Computed values

When Sc on Al's site next to interstitial N in wurtzite AlN (P63mc) (charge 0, spin 1/2, about Cs symmetry, nucleus: Al with 4 N at 1.87 to 1.90 Å, 4.57 Å from the atom with the most spin, mean of 2 alike) is calculated with r²SCAN on HSE06 geometries (remark: rough, as it's sensitive to the k-mesh; the isotropic part lacks core polarization), the ²⁷Al Fermi contact coupling A_iso is 5.15 MHz and the ²⁷Al dipolar hyperfine coupling b (A∥ = a_iso + 2b) is 0.39 MHz. When nitrogen incorporated on the oxygen sublattice paired with a copper interstitial defect (N_O–Cu_i) in alpha-aluminum oxide (R-3c, no. 167) (charge +2, spin 1, about C1 symmetry, nucleus: Al with 5 O at 1.83 to 1.99 Å and 1 N at 2.03 Å, 3.65 Å from the atom with the most spin) is calculated with DD-PBE0 on HSE06 geometries (remark: the isotropic part lacks core polarization), the ²⁷Al Fermi contact coupling A_iso is 5.14 MHz and the ²⁷Al dipolar hyperfine coupling b (A∥ = a_iso + 2b) is 1.72 MHz.